Simulation summary

[scalar-relativistic r2SCAN] neutral Mo atom interacting with a neutral Os atom in vacuum, lowest electronic state found, spin-unrestricted: N↑ − N↓ at 1.1 Å separation = 2, N↑ − N↓ at 1.3 Å separation = 2, N↑ − N↓ at 1.4 Å separation = 2, N↑ − N↓ at 1.5 Å separation = 2, N↑ − N↓ at 1.6 Å separation = 2, N↑ − N↓ at 1.8 Å separation = 2